compound & space group & method & remark & ΔH$_f$ [eV/atom] \\
\hline
NiAs-type BiPt & #194 & DFT (PBE) & doubtful: it includes the strain energy of another functional's geometry & -0.27 \\
Al$_8$Cu$_4$Y & #139 & PET-OMat-S (machine-learned potential) & - & -0.32 \\
HgGeSe$_2$ & #187 & r²SCAN+rVV10 & doubtful: it includes the strain energy of another functional's geometry & 0.06 \\
FeNb$_4$Si & #124 & DFT (PBE) & - & -0.31 \\
ordered Na$_{0.5}$Li$_{0.5}$TaO$_3$ & #146 & DFT (PBE) & doubtful: it includes the strain energy of another functional's geometry & -2.64 \\
IrGd$_3$Na$_3$As$_4$ & #186 & PBE+U & - & -0.76 \\
Ni$_2$PtCoFe$_4$ & #99 & DFT (PBE) & - & 0.00 \\
WSeTe & #58 & rev-vdW-DF2 & - & -0.29 \\
CSn$_3$O$_8$ & #160 & DFT (PBEsol) & - & -0.98 \\
GaScP$_2$ & #156 & PET-OMAD-S+D3(BJ) (machine-learned potential) & - & -0.57 \\
InAuI$_4$ & #164 & MACE-MPA-0 (machine-learned potential) & doubtful: it includes the strain energy of another functional's geometry & -0.33 \\
ScGaZnO4 & R3m & DFT (r2SCAN) & doubtful: it includes the strain energy of another functional's geometry & -2.61 \\